Computed values

At the r2SCAN level, molybdenum replacing gallium (Mo<sub>Ga</sub>) in α-Ga<sub>2</sub>O<sub>3</sub> (charge state +3) shows an on-site force constant of Mo (softest direction) of 33.4 eV/Å², an on-site force constant of Mo (intermediate direction) of 41.9 eV/Å² and an on-site force constant of Mo (stiffest direction) of 41.9 eV/Å².
According to PBEsol, molybdenum replacing gallium (Mo<sub>Ga</sub>) in zinc-blende GaAs (charge state -1) (remark: from a small supercell, whose images affect the defect strongly; sensitive to a small gap between the defect's levels) has an on-site force constant of Mo (in any direction) of 18.2 eV/Å².
At the HSE06 level, a molybdenum interstitial (Mo<sub>i</sub>) in diamond cubic Si (space group Fd-3m) (charge state q = 0) (remark: from a small supercell, whose images affect the defect strongly) shows an on-site force constant of Mo (in any direction) of 16.1 eV/Å².
According to HSE06, molybdenum replacing boron (Mo<sub>B</sub>) in c-BN (+1 charge state with 2 unpaired e⁻) (remark: from a small supercell, whose images affect the defect strongly) has an on-site force constant of Mo (in any direction) of 38.0 eV/Å².
According to r2SCAN, Mo on Al's site in wurtzite AlN (space group P63mc) (charge +3) has an on-site force constant of Mo (softest direction) of 38.2 eV/Å², an on-site force constant of Mo (intermediate direction) of 46.7 eV/Å² and an on-site force constant of Mo (stiffest direction) of 46.7 eV/Å².
According to r2SCAN, a substitutional molybdenum atom (Mo<sub>Ge</sub>) in diamond-cubic Ge (space group Fd-3m) (charge q = 0, 2S = 2) has an on-site force constant of Mo (in any direction) of 13.7 eV/Å².